{"formula": "Ga2Se5", "sg": "No. 12", "xc": "r2SCAN+rVV10", "volume per atom [Å³/atom]": 24.9}
{"formula": "MgTi2O4", "sg": "No. 9", "xc": "r2SCAN+U", "volume per atom [Å³/atom]": 10.6}
{"formula": "Pb3TiO5", "sg": "No. 59", "xc": "r²SCAN", "volume per atom [Å³/atom]": 16.8}
{"formula": "gamma-Nb4N3", "sg": "I4/mmm", "xc": "GGA-PBEsol", "volume per atom [Å³/atom]": 11.7}